{"formula": "Ti2PdNi3Al2", "sg": "P3m1", "case": "-1% uniaxial strain along [1-100]", "xc": "r2SCAN", "avg. transverse strain εT [%]": 0.309}
{"formula": "NiCuAl", "sg": "Imma", "case": "at 1.5 GPa", "xc": "r2SCAN", "volume per atom [Å^3/atom]": 12.2}
{"formula": "Ba3ZrTi2O9", "sg": "Amm2", "case": "at 6 GPa", "xc": "r²SCAN+rVV10", "calculated smallest valence-to-conduction band gap at the same k-point [eV]": 2.657}
{"formula": "MnFe3Pd3Ni", "sg": "Pmm2", "xc": "PBEsol", "near-EF spin polarization [%]": -54.30, "largest atomic spin magnetic moment [μ_B]": 3.420}